A surface Al atom (bonded to 3 O, and to Cl of the adsorbate; 0.3 Å above the adsorbate-free surface's top heavy atom) beside intact adsorbed MoOCl4 on Al2O3(0001) (α phase, clean surface) (surface coverage 0.73 nm⁻²) was studied in r2SCAN on r2SCAN+rVV10 geometries (remark: partly dissociated, with a bond stretched by over 18%; a bond of the surface opens), where its ground-state QTAIM charge of Al equals 2.47 e and its final-state partial charge on Al from Bader analysis, including the charge of the core hole equals 2.85 e.